Crystal; Space group; System; Theory; Remark; Result
ordered Na0.25Li0.75H; Pmmm, orthorhombic; -1.5% biaxial strain parallel to (100); PBE; without LO-TO splitting; highest optical phonon frequency at Γ 1181 cm-1
CO2; P3221, trigonal; at a pressure of 9 GPa; optB88-vdW; -; enthalpy relative to the P6222 phase -252.4 meV/atom
V2NbTaO10; Amm2, orthorhombic; +3% biaxial strain parallel to (001); PBE; -; "E_strain 13.94 meV/atom; mean in-plane normal stress in the tension-positive convention 4.883 GPa"
Ag2HgI4; I-4; -1.2% biaxial strain in the (001) plane; PBEsol; -; "E_strain 0.634 meV/atom; mean in-plane normal stress in the tension-positive convention -0.237 GPa"
FePb2TeO6; Fm-3m, cubic; -; SevenNet-l3i5 (machine-learned potential); without LO-TO splitting; highest optical phonon frequency at Γ 709 cm-1
AlGa2InS6; R3, rhombohedral; -; PBEsol; -; lowest q = 0 optical phonon frequency ν_opt (minus sign if imaginary) 74.53 cm-1
AlB3N4; Pmm2, orthorhombic; at a pressure of 4.5 GPa; GFN1-xTB (tight binding); -; electron band mass 1.06 m_0
Au3Cu4; Imm2; +2% biaxial strain in the (001) plane; PET-OMAD-S (machine-learned potential); -; volume 14 Å³/atom
delafossite YCuO2; R-3m, rhombohedral; +6.75% shear, axes [0001] and [1-100]; PBEsol; doubtful; direction-averaged hole mass mh (harmonic mean) 1.623 m_0
Sn2CdMgO6; R3, rhombohedral; +1.5% biaxial strain parallel to (10-10); HSE06@PBE; -; theoretical smallest valence-to-conduction band gap at the same k-point 3.306 eV
BiAg2SbO6; R3, rhombohedral; -; LDA; doubtful: the average over energy may be far from the value at the Fermi level itself, and can even change the other way; near-Fermi-level density of states (DOS, window half-width ≈ 0.2 eV) 0.168 states/eV per atom
LaBa2SbO6; Fm-3m, cubic; -; PBE; -; volume 17 Å³/atom